Calculated properties

Q: What does HSE give for the (11-20) face of B5SbAs4 (R3m) (3.4 Å film)?
A: The calculated energy band gap is 1.94 eV.

Task: estimate the BLYP result for the (100) face of SrLa5In6 (Immm) (8.3 Å film) (remark: doubtful: it includes the strain energy of another functional's geometry).
Answer: surface energy per unit area 0.56 J/m2

Task: estimate the r2SCAN-L result for Ti2MoSb (P4/mmm) (remark: doubtful: it includes the strain energy of another functional's geometry).
Answer: formation energy -0.32 eV/atom

Task: estimate the LDA result for a neutral V_Bi center in RbInBiH (R3m) (32-atom cell, from the pure elements) (remark: doubtful: it includes the strain energy of another functional's geometry).
Answer: energy of formation 2.17 eV

Q: What does HSE give for CaPdSeO6 (P312)?
A: The lattice constant a is 4.968 angstrom and the unit-cell parameter c is 5.049 angstrom.

Task: estimate the optB88-vdW result for Ba2Sr2P2O (I4/mmm).
Answer: mean atomic volume 28.6 A^3/atom

Task: estimate the PET-OMAD-S (machine-learned potential) result for Mg4Sb2N (I4/mmm).
Answer: mean atomic volume 19.3 A^3/atom

Task: estimate the EV93 result for the (100) face of LaCu2P2 (I4/mmm) (11.6 Å film).
Answer: near-Fermi-level density of states (DOS, window half-width ≈ 0.2 eV) 0.291 states/eV per atom

Q: What does GGA-PBEsol give for the (100) surface of Au4Cu4In (I4/m) (12.1 Å film) (remark: doubtful)?
A: The near-Fermi-level density of states (DOS, window half-width ≈ 0.2 eV) is 0.361 states/eV per atom.

Task: estimate the r²SCAN result for Ca4Cu3NiSi8 (C2/m).
Answer: near-Fermi-level density of states (DOS, window half-width ≈ 0.4 eV) 0.260 states/eV per atom and energy of mixing ΔE_mix (reference states: CaNiSi2 and CaCuSi2, both in space group P63/mmc) -5.088 meV per atom

Task: estimate the HSE result for a P_B center in ditungsten boride (W2B) (I4/mcm) (1 in 8).
Answer: near-Fermi-level density of states (DOS, window half-width ≈ 0.4 eV) 0.418 states/eV per atom

Q: What does EAM (force field) give for TaFePt2 (I4/mmm)?
A: The Hill shear modulus is 56.07 GPa, the aggregate Young's modulus Y (VRH) is 155.4 GPa, the elastic stiffness coefficient c11 is 269.9 GPa, the elastic stiffness coefficient c12 is 228.1 GPa, the elastic stiffness coefficient c13 is 203.6 GPa and the elastic stiffness coefficient c33 is 248.6 GPa.

Q: What does GGA-PBEsol give for a neutral Rh_i center in SrRh4Ga6 (P-6m2) (33-atom cell)?
A: The maximum displacement of a host atom from its unrelaxed position is 0.623 angstrom.

Q: What does HSE give for Rb2KPdF6 (I4/m)?
A: The near-Fermi-level density of states (DOS, window half-width ≈ 0.4 eV) is 0.279 states/eV per atom.

Q: What does vdW-DF2 give for the (11-20) face of In4P2AsSb (P3m1) (4.3 Å film) (remark: doubtful: it includes the strain energy of another functional's geometry)?
A: The surface energy per unit area is 0.34 J/m2.

Q: What does HSE give for Ag substituting for Zn (site 2 of 3) in Ba2Au3Zn4Sn (C222) (1 in 12)?
A: The substitution energy E_sub is 0.31 eV.

Task: estimate the TM result for GaAlBAs3 (Pm) (remark: doubtful: it includes the strain energy of another functional's geometry).
Answer: formation energy -0.11 eV/atom

Task: estimate the r²SCAN result for the (110) face of BaCuMnSe3 (Cmcm) (3.8 Å film).
Answer: largest atomic spin magnetic moment 4.104 Bohr magnetons

Q: What does r2SCAN+D3(BJ)-ATM give for F substituting for O in La5Si3O (Fmmm) (1 in 4)?
A: The substitution energy E_sub is 0.22 eV.

Q: What does HSEsol give for an In_Ga center in YCu4Ga (Cmmm) (1 in 6)?
A: The near-Fermi-level density of states (DOS, window half-width ≈ 0.4 eV) is 0.366 states/eV per atom.

Q: What does GFN1-xTB (tight binding) give for SiGe (P2_1)?
A: The mean atomic volume is 21.2 A^3/atom.

Task: estimate the LDA result for a neutral Si vacancy (next to 1 C) in Sn2Si2CGe3 (Cmm2) (32-atom cell, from the pure elements).
Answer: energy of formation 2.91 eV

Q: What does r²SCAN give for VNi6Si (P4/mmm) (remark: doubtful: the average over energy may be far from the value at the Fermi level itself, and can even change the other way)?
A: The near-Fermi-level density of states (DOS, window half-width ≈ 0.4 eV) is 0.799 states/eV per atom.

Task: estimate the M05 result for wurtzite-derived zinc silicon nitride.
Answer: calculated largest spacing between adjacent energy levels near the Fermi level 6.005 eV and calculated energy gap between occupied and unoccupied states 6.005 eV